First-principles data

| formula | space group | case | functional | remark | result |
|---|---|---|---|---|---|
| La2Pd3IrSn4 | C222 | - | GGA-PBEsol | - | density of states within about 0.4 eV of the Fermi level 0.595 states/eV per atom |
| La2RhPdGe4 | Pm | V_Ge× (site 2 of 4), 32-atom cell, from the pure elements | PET-OMAD-S (machine-learned potential) | - | defect formation energy 1.42 eV |
| ScCo4Al8 | I4/mmm | neutral Co-on-Al antisite (next to 6 Al and 4 Co), 26-atom cell, from the pure elements | HSE | doubtful: it includes the strain energy of another functional's geometry | defect formation energy 1.45 eV |
| TiPd2In | P6_3/mmc | - | DFT-LDA | - | density of states within about 0.2 eV of the Fermi level 0.420 states/eV per atom |